Calculated properties

When Ba₄ZrSb₄ (space group No. 2) is calculated with r2SCAN, the calculated band gap is 1.0 eV.
When AgInS2 (space group R-3m) is calculated with HSE06, the calculated band gap is 0.9 eV. In the lab, AgInS2 (phase not stated) shows a band gap of 1.9 eV.
When Bi₂GeO₅ (space group No. 36) is calculated with HSE06, the calculated band gap is 3.9 eV. Experiment gives Bi2GeO5 (orthorhombic, Cmc21) an optical gap of 3.35 eV (powder, nanostructure, from absorption edge near 370 nm, nanosheet microflowers, UV-vis diffuse reflectance).
When HfGeO₄ (space group No. 65) is calculated with DD-r2SCANH with spin-orbit coupling, the calculated band gap is 4.4 eV.
When GaAl₂As₃ (space group No. 44) is calculated with HSE06, the calculated band gap is 2.1 eV.
We ran HSE06 on AgHgCdInS₄ (space group No. 7) and found that its calculated band gap is 1.4 eV.
When spinel CdAl₂O₄ is calculated with HSE06, the calculated band gap is 4.5 eV.
We ran HSE06 on MoC (space group No. 109) and found that its calculated band gap is 0.0 eV. When MoC (NaCl type, Fm-3m) is measured, the band gap is 0 eV (a metal, no gap).
We ran DD-r2SCANH on Dy₂O₂Se (space group No. 164) (remark: 4f levels left out) and found that its calculated band gap is 3.7 eV.
We ran HSE06 on DySi3O (space group P-3m1) (remark: 4f levels left out) and found that its calculated band gap is 1.2 eV.
When K₂Ti₂O₅ (space group No. 12) is calculated with DD-r2SCANH, the calculated band gap is 6.6 eV.
We ran HSE06 on LaSbSiO6 (space group P312) and found that its calculated band gap is 5.9 eV.
When HfMo₂O₈ (space group No. 164) is calculated with DD-r2SCANH with spin-orbit coupling, the calculated band gap is 6.1 eV.
When ZnMnO3 (space group R3c) is calculated with HSE06, the calculated band gap is 2.2 eV.
We ran HSE06 on AgZn₂InSe₄ (space group No. 82) and found that its calculated band gap is 1.4 eV.
When ordered Hf₀.₅Ti₀.₅O₂ (space group No. 2) is calculated with r2SCANh, the calculated band gap is 4.6 eV. Experiment gives Hf0.5Ti0.5O2 (orthorhombic, Pbcn) an optical gap of 3.42 eV (nanostructure, nanocrystalline sputtered film, allowed indirect transition, optical transmission).